DFT results

crystal & space group & case & theory & density of states within about 0.4 eV of the Fermi energy [states/eV per atom] \\
\hline
In6AsSb5 & Amm2, no. 38 & neutral antisite In on the Sb sublattice (In_{Sb}) (next to 6 In and 2 Sb), 24-atom host supercell & HSE & 0.302 \\